Simulation summary

Formula; Symmetry; Case; Theory; Remark; Result
Cu2MgCa2; P-3m1; Al_Mg defect, sublattice concentration 1/6; DFT-r2SCAN; -; substitutional energy -0.79 eV
FeYF6; Fm-3m; -; PET-OMat-S (machine-learned potential); -; lowest optical phonon frequency at Γ (imaginary shown as negative) 37.72 1/cm
CuAg6Au5; Immm; neutral V_Au defect (site 2 of 3), 36-atom supercell, elemental reference states; DFT-r2SCAN; -; defect formation energy 0.88 eV
(110) Pt2La3Ca surface; Pmc2_1; t_film = 4.3 Å; DFT-HSE06; -; calculated bandgap 0.00 eV
Be2Hf; P6/mmm; neutral N interstitial, 36-atom cell, Hf-rich; DFT-HSE06; doubtful: it includes the strain energy of another functional's geometry; defect formation energy -2.12 eV
PbCd5S3Te3; Cm; neutral Te vacancy (next to 2 Cd and 2 Pb), 36-atom cell; r²SCAN+rVV10; -; "calculated largest gap near EF 1.016 eV; calculated E_gap (HOMO-LUMO) 1.016 eV"
Al2AuTi3; Cmmm; -; PET-MAD-S 1.6 (machine-learned potential); -; bulk modulus B0 129 GPa
(101) Ir4FeRu4 surface; I4/mmm; t_film = 10.2 Å; DFT-HSE06; -; calculated bandgap 0.00 eV